| Crystal | Symmetry | Functional | Volume [Å^3/atom] |
|---|---|---|---|
| Os2BiK3O9 | P-3m1, #164 | DFT (r2SCAN) | 14 |
| Pa3LiNa4Se8 | R-3m, #166 | r2SCAN+rVV10 | 25 |
| Ti2Zr6Sc | C2/c, #15 | DFT (r2SCAN) | 22 |
| In3AgTl2F12 | R-3m, #166 | DFT (r2SCAN) | 17 |
| C17H9ClO3 | P-1, #2 | r2SCAN+rVV10 | 11 |
| CaMg2Au6 | Immm | DFT (r2SCAN) | 20 |
| VSnF5 | Immm, #71 | r2SCAN+U | 16 |
| GaPd6La2B | Pmmn, #59 | DFT (r2SCAN) | 18 |
| GaZn8 | I4/mmm, #139 | DFT (r2SCAN) | 15 |
| Sr2FePtO6 | C2/m | r2SCAN+U | 12 |
| TaNiPtCu | I-4m2 | DFT (r2SCAN) | 14 |
| ZnCu2La | P6_3/mmc, #194 | DFT (r2SCAN) | 19 |
| AlRhCoMn | F-43m, #216 | DFT (r2SCAN) | 13 |
| InPd3Zr2 | P-3m1, #164 | DFT (r2SCAN) | 18 |
| Ir6TaZr | P4/mmm, #123 | DFT (r2SCAN) | 15 |
| Ir5Fe2Mn | Pbam, #55 | DFT (r2SCAN) | 14 |